DFT results

Q: What does r2SCAN+rVV10//rev-vdW-DF2 give for the elementary step Al(C2H5)3(ads) + CuCl(ads) → Al(C2H5)3Cl(ads) + Cu(ads) on θ-CuAl2(101) (Al/Cu termination) (remark: this method puts whole depositions too far uphill)?
A: The reaction energy with each species adsorbed separately is 0.36 eV.

Q: What does DFT (r2SCAN) give for an O atom (neighbours Ga at 1.96 Å (which has 4 O), In at 2.22 Å (5 O), In at 2.27 Å (5 O), In at 2.30 Å (6 O); 2.42 Å from the defect) at an O vacancy (charge +2; the missing O was bonded to 4 In; nearest metals In at 2.2 Å, In at 2.4 Å, In at 2.6 Å, Ga at 2.7 Å and In at 2.8 Å) in non-crystalline In–Ga–Zn oxide with [In]:[Ga]:[Zn] = 2:3:1 (remark: such values missed their lab check; a learned potential made the glass)?
A: The ¹⁷O quadrupolar coupling constant C_Q is 3.13 MHz and the η (EFG) is 0.60.

Task: estimate the rev-vdW-DF2 result for an ordered monolayer of the phosphonic acid C12H24F3O3P (R-PO(OH)2 → RPO3H* + ½ H2, R = 12,12,12-trifluorododecyl) on bare Co(0001) substrate (3.81 × 10¹⁴ molecules/cm², 1 per cell) (remark: this kind of calculation missed its lab check).
Answer: monolayer height, measured from the uncoated surface's highest atom to the molecules' highest atom with H omitted 13.8 Å

Task: estimate the r2SCAN-D4//ωB97X-D3(BJ) result for the gas-phase metathesis WCl6 + Al(N(CH3)2)3 → W(N(CH3)2)Cl5 + Al(N(CH3)2)2Cl (remark: not checked against measurements).
Answer: TS enthalpy at 298 K relative to separated reactants (singlet pathway, step 2 of 2) -27.0 kJ/mol

Task: estimate the hybrid DFT (HSE06) result for Si_{Hf}–V_{Hf} in HfSiO4 (hafnium silicate) [I41/amd] (charge -1, spin 1/2, about C1 symmetry, nucleus: Si with 4 O at 1.61 to 1.70 Å, 1.7 Å from the atom with the most spin) (remark: the isotropic part lacks core polarization).
Answer: isotropic ²⁹Si hyperfine parameter A_iso 32.7 MHz and silicon-29 dipolar hyperfine coupling constant (A∥ − A_iso)/2 -1.03 MHz

Q: What does hybrid DFT (HSE06) give for Co_{Sn} in rutile tin dioxide (charge -1, spin 2, about D2h symmetry, nucleus: Sn with 6 O at 2.05 to 2.09 Å, 3.68 Å from the atom with the most spin, mean of 4 alike)?
A: The net spin within the atom's Voronoi cell is 0.002 electrons, the p-orbital spin population in the atom's PAW sphere is 0.001 electrons, the d-projected spin magnetization within the atom's PAW sphere is 0.002 electrons and the f-projected spin magnetization within the atom's PAW sphere is 0.001 electrons.

Q: What does r2SCAN+rVV10 give for the band of the antisymmetric W-O stretch of O bonded to Si and three W (the higher in wavenumber of 2 such; one mode per cell) at the reacting site after the step SiMe3(NMe2) → SiMe3* + NMe2* on W(110), with half a layer of O in threefold hollows (2×1) (1.1 nm² cell) (remark: the product may have lower forms)?
A: The average length of the bonds undergoing the stretching vibration is 2.143 Å and the Cartesian interatomic force constant along the bond is 7.4 eV/Å².

Task: estimate the PBEsol ΔSCF on HSE06 geometries result for an O atom (bonded to 2 Si at 1.61 to 1.62 Å with an angle of 136°; 3.6 Å from the defect's centre; 0.3 Å into the Si from the interface) at B on Si's site with added H (charge 0; 3.5 Å into the Si from the interface) in a stack of SiO2-covered Si(001) (remark: atoms' shifts narrowly missed their lab check; one small model of the interface; includes this model's interface dipole).
Answer: ΔE_B(O 1s) referenced to the average line position inside the a-SiO2 layer without the defect -0.90 eV, O 1s initial-state shift with respect to the average binding energy in the interior of the amorphous SiO2 without the defect 0.03 eV and core-hole screening part of the oxygen 1s XPS peak shift from the mean position inside the defect-free amorphous SiO2 layer -0.93 eV